Computed values

When Ti3Al4C6(0001) surface (space group R-3m) (Al-terminated, with C beneath) is calculated with r²SCAN, the outward displacement of the outermost Al atoms relative to the slab centre is -0.07 Å.